First-principles data

* a-SiO₂ (4.1 OH/nm²), SiH2I2 adsorbed, cell footprint 1.45 nm²: transition-state theory on rev-vdW-DF2//r2SCAN+rVV10 (remark: not checked against measurements; one patch of a glass that a learned potential made; the slab has a lower form) Arrhenius activation energy of molecular desorption (250 °C) 0.56 eV, log10 of the rate constant of molecular desorption in s⁻¹ (150 °C) 10.0, log10 of the rate constant of molecular desorption in s⁻¹ (250 °C) 11.3, log10 of the rate constant of molecular desorption in s⁻¹ (350 °C) 12.1, log10 of the rate constant of molecular desorption in s⁻¹ (450 °C) 12.7